Computed values

r2SCAN gives a dilute Si solute in TaB in Cmcm (remark: it replaces B) a solution energy referenced to the solute chemical potential at saturation of 1.25 eV and a volume change of the host lattice of 7.7 Å³ per solute atom.